{"compound": "Nb2SnTe4", "space_group": "No. 14", "method": "r2SCAN+rVV10", "calculated single-layer band gap [eV]": 0.37, "calculated monolayer direct band gap [eV]": 0.42, "calculated monolayer band gap with spin-orbit coupling [eV]": 0.36}
{"compound": "alpha-strontium carbodiimide", "system": "Si substituting for N, Wyckoff 4c, x = 0.42, y = 0.25, z = 0.32", "method": "r2SCAN with HSE06 band edges", "remark": "further charges may be stable", "number of unpaired electrons (q = +3)": 0.00, "number of unpaired electrons (q = 0)": 1, "number of unpaired electrons (q = -1)": 0.00}
{"compound": "Ca2AuSb", "space_group": "Fm-3m", "system": "C on Sb's site, in the growth that favours it most", "method": "r2SCAN+rVV10 with HSE06 band edges", "defect formation energy at mid-gap [eV]": 3.56}
{"compound": "wurtzite CdSe", "space_group": "P63mc", "system": "Cd vacancy", "method": "HSE06 hybrid DFT", "remark": "further charges may be stable", "(+2/0) defect level above the top of the valence band [eV]": 0.52, "(+2/0) defect level below the bottom of the conduction band [eV]": 1.06, "(0/-2) defect level above the top of the valence band [eV]": 0.74, "(0/-2) defect level below the bottom of the conduction band [eV]": 0.85}
{"compound": "CdP2", "space_group": "Pna21", "system": "C on P's site, site 4a at 0.01 0.73 0.15", "method": "r2SCAN with HSE06 band edges", "(+1/0) defect level above the top of the valence band [eV]": 0.47, "(+1/0) defect level below the bottom of the conduction band [eV]": 1.64, "(0/-1) defect level above the top of the valence band [eV]": 0.57, "(0/-1) defect level below the bottom of the conduction band [eV]": 1.54}
{"compound": "YPSe3S", "space_group": "No. 2", "system": "Mg substituting for Y", "method": "HSE06 hybrid DFT", "(0/-1) defect level above the top of the valence band [eV]": 0.66, "(0/-1) defect level below the bottom of the conduction band [eV]": 1.49}
{"compound": "CuNbO3", "space_group": "P21/c", "system": "Cl on O's site, site 4e at 0.25 0.62 0.01", "method": "HSE06 hybrid DFT", "remark": "further charges may be stable", "(+1/0) defect level above the top of the valence band [eV]": 1.82, "(+1/0) defect level below the bottom of the conduction band [eV]": 0.00}
{"compound": "CuYOSe", "space_group": "No. 129", "system": "Cu vacancy", "method": "r2SCAN with HSE06 band edges", "(0/-1) defect level above the top of the valence band [eV]": 0.04, "(0/-1) defect level below the bottom of the conduction band [eV]": 2.39}